## BaSrRu₂O₈ (barium strontium ruthenium oxide) (space group R3̄)
r2SCAN shifted to the HSE06 gap results
ordinary refractive index at 589 nm: 2.17
refractive index along the c axis at 589 nm: 2.14

## Sc₃AlO₆ (scandium aluminum oxide) (space group Cmc2₁)
r2SCAN shifted to the HSE06 gap results
refractive index n_a at 589 nm: 2.00
refractive index n_b at 589 nm: 1.97
refractive index along the c axis at 589 nm: 2.00